First-principles data

With hybrid DFT (HSE06), we obtain for BaAgPO4 (I-4) an onset energy of strong light absorption (abs. coeff. 10/μm) of 7.172 eV, a reflectivity at 589 nm of 5.130 %, a n(589 nm) of 1.586, an extinction coefficient k at 589 nm of 0.000, a n(193 nm) of 1.782 and an extinction coefficient k at 193 nm of 0.100.